Calculated properties

Ti2PBr (space group P-6m2) | SevenNet-l3i5 (machine-learned potential) (remark: doubtful: it relaxed to a cell whose proportions differ from the given one's by over 8%; without LO-TO splitting) | highest zone-center phonon: 458 cm⁻¹
TiVC2 (space group P4/mmm, No. 123) | PET-OMAD-S (machine-learned potential) (remark: without LO-TO splitting) | highest zone-center phonon: 679 cm⁻¹
FePtNi (space group P3m1, No. 156) | SevenNet-0 (machine-learned potential) (remark: without LO-TO splitting) | highest zone-center phonon: 301 cm⁻¹
GaAlNP (space group R3m, No. 160) | MACE-MPA-0 (machine-learned potential) (remark: without LO-TO splitting) | highest zone-center phonon: 591 cm⁻¹
HfNbAl6 (space group C2/m, No. 12) | PET-MAD-S 1.6 (machine-learned potential) (remark: without LO-TO splitting) | highest zone-center phonon: 340 cm⁻¹
PtAu2Cu9 (space group P-3m1, No. 164) | PET-MAD-S 1.6 (machine-learned potential) (remark: without LO-TO splitting) | highest zone-center phonon: 223 cm⁻¹
ordered WGe0.5Si1.5 (space group Amm2, No. 38) | PET-OMat-S (machine-learned potential) (remark: without LO-TO splitting) | highest zone-center phonon: 402 cm⁻¹
RuNiSi2 (space group P21) | SevenNet-l3i5 (machine-learned potential) (remark: without LO-TO splitting) | highest zone-center phonon: 395 cm⁻¹
MgCdZnO3 (space group P3m1, No. 156) | DFT-PBE (remark: without LO-TO splitting) | highest zone-center phonon: 571 cm⁻¹
VTaC2 (space group P4/mmm) | DFT-PBEsol (remark: without LO-TO splitting) | highest zone-center phonon: 700 cm⁻¹
In2Ga2AlP5 (space group R3m, No. 160) | DFT-PBE (remark: without LO-TO splitting) | highest zone-center phonon: 434 cm⁻¹
In4AlAs2Sb3 (space group R3m, No. 160) | DFT-PBE (remark: without LO-TO splitting) | highest zone-center phonon: 303 cm⁻¹
SiCO4 (space group C2221, No. 20) | DFT-PBEsol (remark: without LO-TO splitting) | highest zone-center phonon: 1201 cm⁻¹
SrCdSnH2 (space group P3m1, No. 156) | RPBE (remark: without LO-TO splitting) | highest zone-center phonon: 1281 cm⁻¹
B4N3P (space group Cm, No. 8) | DFT-PBEsol (remark: without LO-TO splitting) | highest zone-center phonon: 1374 cm⁻¹
KLaHf2O6 (space group I-42m, No. 121) | SevenNet-l3i5 (machine-learned potential) (remark: without LO-TO splitting) | highest zone-center phonon: 781 cm⁻¹